DFT results

In the lab, BiTaO4 (phase not stated) shows a band gap of 2.6 eV. We ran DFT-HSE06 on BiTaO$_{4}$ (C2/c) and found that its theoretical band gap is 3.6 eV.
We ran DFT-r2SCAN on W$_{5}$Mo$_{11}$ (Pm) and found that its theoretical band gap is 0.0 eV.